Calculated properties

NV⁻ centre with a double Sn cap and side-site C in 3C-SiC strained by (+2, −1.3, −2)% by PBE spin-spin tensor → fine-structure parameter D 1211 MHz, E 562 MHz
NV⁻ center in diamond by VASP (HSE06) → fine-structure parameter D 3344 MHz, E 0.751 MHz, a_iso(¹³C) at C1 116 MHz, electron–nuclear dipolar coupling b for the ¹³C nucleus at C1 28.2 MHz